Formula	Space group	Case	Functional	Remark	Result
(2×1)-O on Mo(110), 0.5 ML, threefold hollow adsorption	-	band of the up-and-down vibration of H bonded to three Mo (mixed with the in-plane vibration of H bonded to three Mo; one mode per cell) at the reacting site after the step N2H4 → NHNH2* + H* (N2H4 dissociates at a bond to H), 1.1 nm² cell	r²SCAN+rVV10	not checked against measurements; the product may have lower forms	infrared band strength per cell for out-of-plane polarisation 1.9 km/mol
hydroxylated monoclinic HfO2(001), with 7.6 bridging OH per nm²	-	N atom (in C11H24N3Zr; bonded to 2 C and Zr, and to Hf of the surface) of reacted ZrCp(NMe2)3 (turned into C11H24N3Zr (with H from the slab, on Hf and O)), coverage 0.95 per nm²	PBEsol ΔSCF on r²SCAN+rVV10 geometries	not checked against measurements; other products may be lower	N 1s chemical shift relative to N bonded to 2 C and Zr in gaseous cyclopentadienyltris(dimethylamido)zirconium, averaged over 3 such atoms 0.10 eV
GaN	-	V$_\text{N}$-Ge$_\text{Ga}$ complex, net spin 1 μB at charge +1 and 0 μB at charge 0	HSE06	such values missed their lab check	luminescence band width at 0 K for capture of a hole by the defect with charge 0 0.38 eV
hydroxylated (101) face of α-cristobalite SiO$_{2}$ with 4.9 OH nm⁻² present as single silanols	-	band of the Si-O stretch of OH bonded to Si (mixed with the motion of the slab's own bonds; one mode per cell) at the reacting site after the step O-HfCl3* + H2Se → O-HfCl2(SeH)* + HCl (earlier: HfCl4 binds at O-H and loses Cl as HCl), 1.6 nm² cell	HSE06-D3(BJ)	such values missed their lab check in r2SCAN+rVV10; the product may have lower forms	harm. freq. 954 cm-1
rock salt AlN with Ca on 12.5% of the cation sites and compensating vacancies on 4.17% of the N sites	-	stress-free, one quasi-random Al42Ca6N46 cell	r²SCAN+rVV10	-	average Bader charge of Al 2.52 e; average Bader charge of Ca 1.39 e; average Bader charge of N -2.48 e
ZrC	Fm$\bar{3}$m	Sc diffusion via vacancies, on Zr's site, paired with a vacancy of Zr	optB86b-vdW on r²SCAN geometries	the same calculation in r2SCAN missed its lab check; a lower path may be missing	Q at fixed vacancy concentration 4.57 eV
clean InAs(110) slab	-	surface In atom (bonded to 3 As, and to Cl of the adsorbate; 0.3 Å below the adsorbate-free surface's top heavy atom) beside the adsorbed product of the step HfCl4 → HfCl3* + Cl*, coverage 0.64 per nm²	PBEsol ΔSCF on r²SCAN+rVV10 geometries	its lab check passed, but had no case like this; its calibration, in a metal, may not carry over; the product may have lower forms	In 3d5/2 core-level binding energy (CLBE, from the surface's pre-adsorption vacuum level, aligned to one measured peak) 449.00 eV
SiH$_{2}$I adsorbate on tetragonal MoSi$_{2}$(112) (Si termination) precovered with CO at 9.7 nm⁻²	-	1.24 nm² cell	rev-vdW-DF2	the surface itself rearranges; an adsorbed state may be short-lived; the layer has a lower arrangement that the search missed; may include a further rebuilding of the surface	net charge of the adsorbed species by Bader analysis 0.19 e; change in work function due to adsorption -0.27 eV; harmonic ν$_{max}$ of the adsorbate 2209 cm-1
4-layer GaSe slab in the AbbA/CaaC/AccA/CaaC stacking order	-	sites lettered from the bottom, anions in capitals	HSE06 on r²SCAN+rVV10 geometries	not checked against measurements	layer-projected weight of the conduction band minimum (CBM) on layer 1 from the bottom 18 %; layer-projected weight of the conduction band minimum (CBM) on layer 2 from the bottom 31 %; layer-projected weight of the conduction band minimum (CBM) on layer 3 from the bottom 32 %; layer-projected weight of the conduction band minimum (CBM) on layer 4 from the bottom 20 %
amorphous In-Ga oxide (In:Ga = 1:5)	-	O atom (bonded to 3 Ga; 2.59 Å from the defect) at an O vacancy holding two H (charge +2; as one H on metal and a hydroxyl; the missing O was bonded to 1 In and 2 Ga; nearest metals Ga at 1.8 Å, Ga at 1.9 Å, In at 2.3 Å, Ga at 3.1 Å and Ga at 3.3 Å)	HSE06 on r²SCAN geometries	such values missed their lab check; a learned potential made the glass	electric quadrupole coupling constant C_Q of the O-17 nucleus 5.65 MHz
Ga-Zn-O in the amorphous phase (Ga:Zn at. ratio 1:1)	-	H atom (neighbours Ga at 1.61 Å (which has 3 O), Zn at 1.67 Å (3 O); nearest O at 2.42 and 2.56 Å) at an O vacancy holding one H (charge +1; as H on metal; the missing O was bonded to 2 Ga and 1 Zn; nearest metals Ga at 1.5 Å, Ga at 2.1 Å, Zn at 2.3 Å, Ga at 3.3 Å and Ga at 3.4 Å)	r2SCAN	such values missed their lab check, which had only other elements; a learned potential made the glass	²H quadrupole coupling constant C_Q 0.078 MHz; electric field gradient asymmetry parameter 0.45
tungstenite (WS$_{2}$)	P6$_{3}$/mmc	Ti$_\text{W}$, net spin 0 μB at charge 0 and 1 μB at charge -1	HISS	such barriers missed their lab check, and real ones can be far lower	classical h⁺ capture barrier (CCD curve crossing, q$_{initial}$ = -1) 0.37 eV; Marcus barrier for hole capture in charge state -1 0.25 eV
HCOOH adsorbed on Ru(10-15) precovered with 1.8 (EtCp) per nm²	-	1.69 nm² cell	r²SCAN+rVV10//rev-vdW-DF2	the same calculation in rev-vdW-DF2 missed its lab check on clean surfaces; an adsorbed state may be short-lived; the clean surface's cell may differ in width	change in E$_{ads}$ with respect to the pristine surface (positive = less strongly bound) 0.04 eV
2H-WS2 (P63/mmc) with Te on 2.08% of the S sites (7.7×10²⁰ cm⁻³)	-	bulk layered crystal, periodic array of neutral dopants, at the undoped r2SCAN+rVV10 lattice, no spin-orbit coupling	r²SCAN on r²SCAN+rVV10 geometries	not checked against measurements	energy shift on doping of the lowest component of the split conduction band minimum -0.047 eV; spectral weight of the lowest CBM-derived level 73 %; conduction band edge shift ΔE$_{c}$ on doping (second-lowest split level) 0.030 eV; spectral weight of the second-lowest CBM-derived level 25 %
antiferrodistortive TiSrO$_{3}$	-	H$_\text{i}$-Mg$_\text{Ti}$ complex, charge 0, spin 1/2, about C1 symmetry	HSE06	this charge is never the stable one; some of the distortion may be the host's own	total hydrogen spin population 0.00 electrons; total magnesium spin population 0.00 electrons; total oxygen spin population 1.06 electrons; total strontium spin population -0.01 electrons; total titanium spin population -0.05 electrons
Hf$_{0.5}$Zr$_{0.5}$O$_{2}$:(Mg,W) in the polar Pca2₁ phase, on 6.25% and 6.25% of cation sites respectively	-	stress-free, one quasi-random Hf14Zr14Mg2W2O64 cell	r2SCAN	not checked against measurements	ε$_{∞}$ (mean) 4.92
gaseous Al2(C6H14NO)2(Me)4 in the saturated vapor over solid Al2(C6H14NO)2(Me)4 (C6H14NO has SMILES CC(C)N([O-])C(C)C)	-	molecular crystal, space group P-1, 1 formula unit per primitive cell	rev-vdW-DF2	this method missed its lab check on differences between like compounds; melting and decomposition are ignored; this method overstates metal-organics' vapor pressures, on average over tenfold; a very soft mode may overstate the entropy and pressure; this functional's sublimation energies depend on the pseudopotentials	mol. frac. at temp. where VP is 1 Torr 0.99
the reaction SiH3Cl* → SiH3* + Cl* on Si-terminated PtSi(011) (axes b < a < c) precovered with 6.3 Cl per nm²	-	1.58 nm² cell	harmonic transition-state theory on rev-vdW-DF2	this method missed its lab check on clean surfaces' barriers; the surface itself rearranges	log10 of the forward rate constant in s⁻¹ at 200 °C -8.4; log10 of the forward rate constant in s⁻¹ at 300 °C -5.0; log10 of the forward rate constant in s⁻¹ at 400 °C -2.5; log10 γ (reaction probability per gas-phase collision with the surface, no blocking by the layer, 300 °C) -18.6
AlIr	Pm$\bar{3}$m	Ti diffusion via vacancies, on Ir's site, paired with a vacancy of Ir	RPBE on r²SCAN geometries	not checked against measurements; an upper bound; activation energies built on it missed their lab check	migration barrier in all three dimensions 4.37 eV; highest transition-state energy among the impurity hops, referenced to the ground-state impurity–vacancy complex 2.17 eV
antipolar Pbca ZrO$_{2}$ (201) slab in vacuum (12 cation layers)	-	indexed on a 10.1 × 5.3 × 5.1 Å cell, bare	LDA on r²SCAN+rVV10 geometries	not checked against measurements	surface energy per unit area (mean of both faces) 1.7 J/m2; excess energy over the monoclinic bulk crystal (space group P21/c) 356.8 meV per cation; energy of the uncleaved crystal above the bulk monoclinic phase (space group P21/c) 26.4 meV per cation; magnitude of the vacuum-level step across the film 0.00 eV
La$_{2}$O$_{3}$(0001) (hexagonal phase, clean surface)	-	F atom (in F5Mo; bonded to Mo; one of 2 alike) of reacted MoF6 (split into F5MoO (with O from the slab, on La) and F (on La)), coverage 0.83 per nm²	r²SCAN+rVV10	other products may be lower	F-Mo bond distance 1.83 Å; Δz above the uppermost heavy atom of the adsorbate-free surface 3.3 Å
bare (111)-oriented copper surface	-	B atom (in BH2; bonded to 2 H, and to 3 Cu of the surface) of the adsorbed product of the step BH3 → BH2* + H*, coverage 1.14 per nm²	r²SCAN ΔSCF on r²SCAN+rVV10 geometries	not checked against measurements; the product may have lower forms	B 1s BE shift from B with 3 bonded H neighbors in BH$_{3}$ vapor (WF of the adsorbate-free surface added) -5.08 eV; B 1s binding-energy shift excluding final-state relaxation, with the pre-adsorption surface work function added (reference: B bonded to 3 H in gas-phase BH$_{3}$) 0.50 eV; final-state (FS) term of the B 1s CLS (ref. B bound to 3 H in BH$_{3}$ gas, adsorbate-free surface WF added) -5.58 eV
3C-SiC	-	Mo$_\text{Si}$, 3C polytype, charge +1, spin 1/2, about D2d symmetry, nucleus: C with 3 Si at 1.89 to 1.91 Å and 1 Mo at 1.98 Å, 1.98 Å from the atom with the most spin, mean of 4 alike	PBEsol on HSE06 geometries	-	isotropic ¹³C hyperfine coupling constant -11.3 MHz; axial component b of the carbon-13 hyperfine tensor (A∥ = a + 2b) 1.79 MHz; spin density integrated over the atom's Voronoi cell 0.025 electrons
missing Si atom close to the Si$_{4}$O$_{5}$N$_{2}$/Si(001) heterointerface	-	1.0 Å into the Si from interface 1	HISS	one site in one model; shallow levels aren't counted	stable defect charge at E$_{F}$ − E$_{V}$ = 0, with E$_{V}$ that of Si 1 e; charge state of lowest formation energy at the Si conduction band minimum 0.00 e